{"formula": "elementary step Si3H8* → SiH3SiH2SiH2* + H* on the Si termination of tetragonal WSi2(112) at 12.9 nm⁻² O precoverage", "case": "1.24 nm² cell", "xc": "RPBE//rev-vdW-DF2", "remark": "not checked against measurements; the surface itself rearranges; it may split as it lands; may include a further rebuilding of the surface", "ΔrE for separately adsorbed species [eV]": -0.10}
{"formula": "a-SiO2 terminated by OSi(CH3)3 (2.1 nm⁻²) and OH (2.1 nm⁻²)", "case": "C atom (in C2HF3O2; bonded to 2 O and C, and to C of the surface) of reacted CF3COOH (turned into C3H4F3O2 (with CH3 from the slab, on Si)), coverage 0.69 per nm²", "xc": "r2SCAN ΔSCF on r2SCAN+rVV10 geometries", "remark": "not checked against measurements; one small patch, and a learned potential made the glass; the surface is metastable, as it has a lower form; other products may be lower", "BE(C 1s) − BE(C 1s, C bonded to 2 O and C in CF3COOH gas) [eV]": -2.92, "C 1s BE shift due to initial-state effects (ref. C bound to 2 O and C in CF3COOH vapour) [eV]": -1.39, "relaxation contribution to the C 1s chemical shift, referenced to carbon bonded to 2 O and one C in the free CF3COOH molecule [eV]": -1.53}
{"formula": "4H-SiC(11-20) slab with the remaining surface sites capped by H atoms", "case": "reaction SiCl3CH3(g) → SiCl2CH3* + Cl* (dissociative adsorption; SiCl2CH3 goes to the C atom and Cl to the Si atom) at two bonded surface atoms (bare Si and bare C), 1.07 nm² cell", "xc": "r2SCAN+rVV10", "remark": "charges from the smooth valence density", "Bader charge on the reacting C atom in the transition state [e]": -2.57, "Bader charge on the reacting Cl atom in the transition state [e]": -0.76}
{"formula": "free sheet of graphene", "case": "one impact of a neutral 25 eV Ne atom, incident along the normal, aimed at a point 0.1 Å from the highest C atom, on a line that passes 0.10 Å from C at the top and 1.36 Å from C at the top, slab at 0 K, depths below the host's highest atom, negative above it", "xc": "r2SCAN molecular dynamics", "remark": "one trajectory, not a mean", "projectile depth in the 0.8 fs snapshot [Å]": -2.92, "projectile depth in the 5 fs snapshot [Å]": -2.27, "projectile depth in the 9.3 fs snapshot [Å]": -1.64, "projectile depth in the 14.7 fs snapshot [Å]": -0.99, "projectile depth in the 15.8 fs snapshot [Å]": -0.91, "projectile depth in the 35.3 fs snapshot [Å]": -1.20}
{"formula": "amorphous In-Zn oxide (In:Zn = 2:1)", "case": "O atom (bonded to 2 In and 2 Zn; 2.80 Å from the defect) at an O vacancy holding one H (charge +1; as H on metal; the missing O was bonded to 2 In and 2 Zn; nearest metals Zn at 1.8 Å, Zn at 2.0 Å, In at 2.1 Å, In at 3.0 Å and In at 3.7 Å)", "xc": "LAK on r2SCAN geometries", "remark": "such values missed their lab check; a learned potential made the glass; includes a lasting rearrangement of the glass; the sign means little, as η is near 1", "electric quadrupole coupling constant C_Q of the O-17 nucleus [MHz]": 2.24}
{"formula": "β-Ga2O3 (C2/m) with substitutional Se_Ga at a concentration of 1.6×10²¹ cm⁻³ (4.17% of Ga sites)", "case": "periodic array of neutral dopants, site beside 4 O, at the undoped r2SCAN lattice, site symmetry m, no spin-orbit coupling", "xc": "r2SCAN", "remark": "not checked against measurements; another form is close in energy, and other methods may prefer it", "mean energy of the minority-spin Se p level in the conduction band (above the valence band edge) [eV]": 5.03, "bottom of the minority-spin Se p level in the conduction band (above the valence band edge) [eV]": 4.57, "top of the minority-spin Se p level in the conduction band (above the valence band edge) [eV]": 5.48, "filling of the minority-spin Se p level in the conduction band [%]": 0.0, "share on Se of the minority-spin Se p level in the conduction band [%]": 39}
{"formula": "borophosphosilicate glass (BPSG) with 3 B and 2 P atoms per 14 Si atoms (Si28B6P4O75 cell)", "case": "reaction B-O + HBr → B-Br + H-O of one molecule with one B-O bond, at one 1.38 Å bond picked for a low transition state, with the attacked B bonded to 3 O, and the leaving O to 1 B and 1 Si at an angle of 127° to the bond", "xc": "PBE0-D3(BJ) on r2SCAN+rVV10 geometries", "remark": "barely checked against measurements; the glass is a bond-switching model; probably about 0.2 eV too low, to judge by coupled cluster on molecules", "E(TS) − E(free molecule) − E(empty glass) [eV]": 0.73, "activation energy relative to the molecule's lowest-energy state next to the bond [eV]": 1.25}
{"formula": "SiO2/Si3N4 interface", "case": "added O atom (bonded to 2 Si at 1.64 to 1.67 Å with an angle of 95°; 3.2 Å into the amorphous Si3N4 from the interface) at interstitial O (charge -2; 3.2 Å into the amorphous Si3N4 from the interface) in a stack", "xc": "r2SCAN ΔSCF on HSE06 geometries", "remark": "atoms' shifts narrowly missed their lab check; one small model of the interface; not converged with the cell's size; includes this model's interface dipole", "O 1s binding energy shift relative to the average inside the defect-free amorphous SiO2 [eV]": -2.38}
{"formula": "amorphous indium-gallium oxide (2:1 In:Ga)", "case": "O atom (bonded to 2 In and 1 Ga at 1.81 to 2.12 Å), defect-free, quenched sample 3", "xc": "r2SCAN with semicore states", "remark": "such values missed their lab check; a learned potential made the glass", "electric quadrupole coupling constant C_Q of the O-17 nucleus [MHz]": 5.36}
{"formula": "amorphous gallium-zinc oxide (2:1 Ga:Zn)", "case": "O atom (bonded to 3 Ga at 1.88 to 1.90 Å), defect-free, quenched sample 7", "xc": "LAK on r2SCAN geometries", "remark": "such values missed their lab check; a learned potential made the glass", "electric quadrupole coupling constant C_Q of the O-17 nucleus [MHz]": 5.57}
{"formula": "Ge", "case": "V(Ge)–Ga(Ge) center, at the measured lattice, charge -2, spin 1/2, about Cs symmetry, nucleus: Ge with 4 Ge at 2.45 to 2.51 Å, 4.47 Å from the atom with the most spin, mean of 2 alike", "xc": "HSE06", "remark": "probably depends on the cell's size; sensitive to the k-mesh", "integrated spin magnetization in the atom's Voronoi volume [electrons]": 0.012, "s contribution to the site's PAW-sphere spin magnetisation [electrons]": 0.001, "spin-up minus spin-down p occupation in the atom's PAW sphere [electrons]": 0.007}
{"formula": "ZrSiO4", "sg": "I41/amd", "case": "interstitial Pt", "xc": "HSE06", "remark": "a further charge may be stable; a lower state may be missing; this method missed its lab check", "most positive thermodynamically stable charge state [e]": 4}
{"formula": "interstitial B at the Σ9 (221)[1-10] symmetric tilt grain boundary in CsCl-type RuAl", "case": "one solute atom per 0.80 nm²", "xc": "r2SCAN", "remark": "not checked against measurements; the fracture surfaces are metastable", "change in ideal work of separation per segregant atom, Rice-Wang thermodynamic model, segregant at its most favourable site on either fracture surface (negative if embrittling) [eV]": 0.02, "solute-induced change in work of separation, with the solute at its most stable site on either fracture surface [J/m^2]": 0.00, "free surface segregation energy E_seg (bulk RuAl interstitial reference, solute in its lowest-energy site on either fracture surface, exothermic negative) [eV]": -1.76}
{"formula": "substitutional Ge at the Si site 2.1 Å below the Sc-terminated ScSi(010) surface", "case": "axes c < a < b", "xc": "rev-vdW-DF2", "remark": "run without spin, though it may be magnetic", "height h of Ge above the top atoms of the bare surface [Å]": -2.13, "Ge displacement from the ideal lattice site [Å]": 0.05, "Ge–Si nearest-neighbour distance [Å]": 2.56, "Ge–Sc nearest-neighbour distance [Å]": 2.73, "Bader charge on Ge [e]": -1.36, "maximum host-atom displacement [Å]": 0.04}
{"formula": "adatom of Cl on free-standing puckered monolayer GeSe", "xc": "HSE06", "remark": "such values missed their lab check", "ε(1−/1+) − Ev [eV]": 0.64, "Ec − ε(1−/1+) [eV]": 1.27, "(+1/-1) charge transition level relative to the vacuum level [eV]": -4.48}
{"formula": "Cu in place of an interfacial Al atom in the Al3Sc(111)/Ru(0001) coincidence cell", "case": "substituting for Al 1.1 Å from the interface plane, one solute atom per 0.87 nm², matched at 3:13 surface cells, rotated by 16.1°, Ru strained by 2.7% and 2.7%", "xc": "r2SCAN", "remark": "not checked against measurements; an idealized interface, with no sites tried inside the Ru", "impurity segregation energy with respect to a substitutional lattice site in bulk Al3Sc (negative if bound) [eV]": 0.25}
{"formula": "Hf at an Ru site in a-Ru37Ta37N26", "case": "mean over sites", "xc": "RPBE on r2SCAN geometries", "remark": "not checked against measurements; a learned potential made the glass; only 2 sites gave a value", "ΔE_sub, reference: bulk Hf, bulk Ru [eV]": -0.39}
{"formula": "amorphous indium-zinc oxide (1:1 In:Zn)", "case": "O atom (bonded to 2 In and 2 Zn at 1.94 to 2.21 Å), defect-free, quenched sample 6", "xc": "LAK on r2SCAN geometries", "remark": "such values missed their lab check; a learned potential made the glass", "electric quadrupole coupling constant C_Q of the O-17 nucleus [MHz]": -1.41}
{"formula": "clean Co(0001) surface", "case": "gain peak (mostly the symmetric C-H stretch of CH3 bonded to C) in the infrared difference spectrum (after less before, reacting groups only, field normal to the surface, 20 cm-1 line width) of the step EtSH → SEt* + H* (EtSH dissociates at a bond to H), 0.8 nm² cell", "xc": "r2SCAN+rVV10", "remark": "not checked against measurements; the product may have lower forms", "IR intensity gain per cell, expressed as a single line of equal peak height [km/mol]": 1.3}
{"formula": "the aqueous cleavage of the Si-O bond of SiF3-OSiH3 (a cluster model of SiO2) by HF2⁻", "case": "no further explicit waters, etchant at 1 mol/L, associative path", "xc": "PBE0-D3(BJ)/SMD//B3LYP-D4", "remark": "this method missed its lab check; no saddle was found, so a constrained structure stands in for it; with so few waters the separated reactants lie too high, so the etchant seems too reactive", "Gibbs free energy of the first transition state (Si-F bond formation) relative to the separated reactants at 25 °C [kJ mol⁻¹]": 21.7}
{"formula": "O-doped 4H-SiC (P6₃mc, 1.56% of Si sites substituted, 7.6×10²⁰ cm⁻³)", "case": "periodic array of neutral dopants, site beside 4 C (hexagonal), at the undoped r2SCAN lattice, site symmetry m, no spin-orbit coupling", "xc": "r2SCAN", "remark": "not checked against measurements; another form is close in energy, and other methods may prefer it", "O share of the CB edge [%]": 0.5, "spin splitting at the bottom of the conduction band (E_minority − E_majority) [eV]": 0.011}
{"formula": "Rh(hfac)(CO) on the Rh(100) surface", "case": "hfac: hexafluoroacetylacetonate", "xc": "rev-vdW-DF2", "Bader charge on the adsorbate (net) [e]": -1.08, "ΔWF on adsorption, 1.82 nm² per adsorbate [eV]": 0.28, "highest adsorbate normal-mode frequency (harmonic approximation) [cm^-1]": 3079}
{"formula": "the aqueous cleavage of the Si-N bond of Si(NHSiH3)(OH)2-NHSiH3 (a cluster model of silicon nitride) by water (helped by NH3)", "case": "3 further explicit waters, etchant at 1 mol/L, associative path", "xc": "ωB97M-V/SMD//B3LYP-D4", "remark": "this method missed its lab check", "relative Gibbs energy of the pre-reactive complex (25 °C, separated reactants as zero) [kJ mol⁻¹]": 21.5, "Gibbs energy of activation for TS1 measured from the separated reactants (Si-O formation and H transfer, 25 °C) [kJ mol⁻¹]": 54.8, "Gibbs free energy of the first intermediate (adduct) relative to the separated reactants at 25 °C [kJ mol⁻¹]": 53.4, "relative Gibbs energy of TS2 (hydrogen transfer, 25 °C, separated reactants as zero) [kJ mol⁻¹]": 68.5, "Gibbs free energy change from the separated reactants to the second intermediate, an adduct, at 25 °C [kJ mol⁻¹]": 32.8, "G_rel of the product complex (25 °C, reference: infinitely separated reactants) [kJ mol⁻¹]": -9.5}
{"formula": "amorphous gallium-zinc oxide (1:1 Ga:Zn)", "case": "Ga atom (bonded to 4 O; 3.79 Å from the defect) at an O vacancy holding two H (charge 0; as two H on metals; the missing O was bonded to 2 Ga and 1 Zn; nearest metals Ga at 1.8 Å, Ga at 2.1 Å, Zn at 2.1 Å, Ga at 3.5 Å and Zn at 3.7 Å)", "xc": "r2SCAN", "remark": "not checked against measurements; a learned potential made the glass; with the core hole its sign may differ", "initial-state Ga 1s core-level binding energy shift relative to the Ga average in the defect-free film [eV]": 0.16, "initial-state Ga 1s core-level binding energy shift relative to the same atom in the defect-free structure [eV]": 0.12}